DFT results

Compound & Space group & Case & Functional & Formation energy [eV per atom] & measured \\
\hline
Be$_{3}$P$_{2}$ & P4$_{2}$/nmc & - & r2SCAN & -0.33 & - \\
MnAl$_{2}$ & C2/c & - & r2SCAN & -0.22 & - \\
Ti$_{7}$B$_{3}$ & C2/m & - & r2SCAN & -0.51 & - \\
Cu$_{5}$TeS$_{4}$ & Pc & - & r2SCAN+rVV10 & -0.24 & - \\
Ag$_{2}$Cu$_{2}$O(SeO$_{4}$) & P4/mbm & - & r2SCAN+rVV10 & -0.34 & - \\
RbOsO4 & I41/a & - & r2SCAN & -1.40 & - \\
Au$_{2}$Al$_{3}$Si$_{5}$ & P2/c & - & r2SCAN & -0.18 & - \\
Ti$_{6}$MnAs & Pm-3 & - & r2SCAN & -0.31 & - \\
AlCr$_{2}$TiN$_{4}$ & R-3m & - & r2SCAN & -1.24 & - \\
Ta2MoN5 & P21/c & - & r2SCAN & -0.93 & - \\
HgNbSe$_{3}$ & P1 & - & r2SCAN+rVV10 & -0.67 & - \\
LaYIrO$_{5}$ & C2/m & ISPIN = 1 & r2SCAN & -2.64 & - \\
HgGa$_{2}$S$_{2}$ & R-3m & - & r2SCAN+rVV10 & -0.61 & - \\
ScNiAg$_{3}$Bi$_{3}$ & P3m1 & ISPIN = 1 & r2SCAN+rVV10 & -0.11 & - \\
In2N & P3m1 & - & r2SCAN & -0.06 & - \\
SnMoSe$_{5}$ & P3 & - & r2SCAN+rVV10 & -0.41 & - \\
CoSnGe & P2$_{1}$ & - & r2SCAN & 0.00 & - \\
Ag$_{5}$TiS$_{4}$ & P-1 & - & r2SCAN+rVV10 & -0.42 & - \\
Cs2HgS2 & Cmmm & - & r2SCAN+rVV10 & -1.01 & - \\
KFeB3As & I4/mmm & - & r2SCAN & -0.18 & - \\
CoZn & P4/mmm & - & r2SCAN & 0.01 & - \\
ScBi$_{3}$As$_{4}$ & Pmn2$_{1}$ & - & r2SCAN+rVV10 & -0.34 & - \\
GaTa$_{3}$N$_{6}$ & Pna2$_{1}$ & - & r2SCAN & -1.04 & - \\
LaCoNi$_{4}$ & P6/mmm & - & r2SCAN & -0.14 & LaCoNi4 (CaCu5 type, P6/mmm): formation enthalpy = -147.3 kJ/mol (298 K) \\